Simulation summary

Crystal & Space group & Functional & Energy separation ΔE to the next valence band [eV] \\
\hline
KAtO3 & R3m, rhombohedral & r2SCAN & 1.11 \\
K3Tl2AcO6 & C2/m, monoclinic & r2SCAN & 0.02 \\
RaH2Cl4 & Fddd, orthorhombic & r2SCAN+rVV10 & 0.02 \\
NASICON-type PbTi4(PO4)6 & - & r2SCAN & 0.00 \\
KYHgS3 & Cmcm, orthorhombic & r2SCAN+rVV10 & 0.00 \\
RbK2PrV2O8 & P-3m1 & r2SCAN & 0.00 \\
CuSi2P3 & Cc, monoclinic & r2SCAN & 0.20 \\
NaBiPo2 & R-3m, rhombohedral & r2SCAN+rVV10 & 0.08 \\
BaMg2Sb2 & P-3m1 & r2SCAN+rVV10 & 0.00 \\
CsK3Na2As2 & P3m1, trigonal & r2SCAN+rVV10 & 0.00 \\
C13H12BrCl2NO5 & P-1, triclinic & r2SCAN+rVV10 & 0.00 \\
Na2ThUN4 & P2/m & r2SCAN & 0.48 \\